Calculated properties

Task: estimate the r²SCAN+rVV10 result for SrGa2Se4 [I422].
Answer: calculated density 4.88 g cm⁻³, energy above the convex hull of competing phases 20 meV/atom and cohesive energy 3.90 eV/atom

Q: What does DFT (r2SCAN) give for RbAlBr$_{4}$ [I4$_{1}$/a]?
A: The calculated density is 3.28 g cm⁻³, the energy above the convex hull of competing phases is 18 meV/atom and the cohesive energy is 3.21 eV/atom.

Q: What does DFT (r2SCAN) give for Ti$_{14}$OsSb [Pm$\bar{3}$m]?
A: The calculated density is 5.90 g cm⁻³, the energy above the convex hull of competing phases is 5 meV/atom, the cohesive energy is 4.98 eV/atom and the electronic density of states at the Fermi level N(E$_{F}$) is 0.58 per eV per atom.

Task: estimate the DFT (r2SCAN) result for K2CdP2O7 [C2/c].
Answer: calculated density 3.64 g cm⁻³, energy above the convex hull of competing phases -25 meV/atom and cohesive energy 4.79 eV/atom